crystal; system; method; remark; result
unsupported (001) nanosheet comprising 6 cationic layers of t-HfO2 (P42/nmc); indexed on a 3.6 × 3.6 × 5.2 Å cell, with 1 HCl taken up on each face per 25 Å² cell; r2SCAN on r2SCAN+rVV10 geometries; "not checked against measurements; the film left that phase as it relaxed, and what it became depends on the search; the bare film is only metastable"; reaction energy per HCl taken up by the bare film (negative if exothermic) -2.088 eV
a free-standing (001) film of 12 cation layers cut from polar orthorhombic (Pca21) ZrO2; polar axis c, with 2 H2O taken up on each face and 1 × (H⁺ taken off on the positive face and H⁺ added on the negative face) per 27 Å² cell; r2SCAN on r2SCAN+rVV10 geometries; "not checked against measurements; rough, as the bare film leaves this phase"; H2O adsorption energy per cell relative to the bare film (negative = favorable) -5.920 eV
a free-standing (010) film of 6 cation layers cut from polar orthorhombic (Pca21) Hf0.5Zr0.5O2; polar axis c, Hf and Zr in alternate planes, with 2 HCl taken up on each face per 27 Å² cell; PBEsol on r2SCAN+rVV10 geometries; "not checked against measurements; the bare film is only metastable"; reaction energy per HCl taken up by the bare film (negative if exothermic) -1.737 eV